Calculated properties

* CuIrS2 (space group C2/m), (100) surface, 11.7 Å film: hybrid DFT (HSE06) calculated VBM–CBM gap 1.59 eV
* MoRuAl(110) surface (space group I4mm), 8.3 Å film: BEEF-vdW calculated VBM–CBM gap 0.00 eV
* chromium tetraboride (space group Immm): hybrid DFT (HSE06) calculated VBM–CBM gap 0.00 eV
* KTlSe$_{2}$ (space group I4/mcm): hybrid DFT (HSE06) calculated VBM–CBM gap 2.00 eV
* Co$_{3}$Zn(110) surface (space group P4/mmm), 7.1 Å film: PBEsol+DMFT calculated VBM–CBM gap 0.00 eV
* TaNbGe (space group Pnma), (001) surface, 12.7 Å film: hybrid DFT (HSE06) calculated VBM–CBM gap 0.00 eV
* Pt$_{2}$NiTe$_{6}$ (space group P$\bar{3}$1m): hybrid DFT (HSE06) calculated VBM–CBM gap 0.00 eV
* Pd$_{6}$AlSn$_{2}$(10$\bar{1}$0) surface (space group P$\bar{6}$2m), 6.1 Å film: hybrid DFT (HSE06) calculated VBM–CBM gap 0.00 eV
* ZrTaC2 (space group P4/nmm), (100) surface, 4.8 Å film: hybrid DFT (HSE06) calculated VBM–CBM gap 0.00 eV
* LaGa$_{4}$Al(110) surface (space group Cmcm), 12.9 Å film: DFT (PBEsol) calculated VBM–CBM gap 0.00 eV
* ZrIn$_{2}$Al (space group I4/mmm): DFT-LDA calculated VBM–CBM gap 0.00 eV
* Hg$_{3}$Te$_{2}$S (space group C2): hybrid DFT (HSE06) calculated VBM–CBM gap 1.08 eV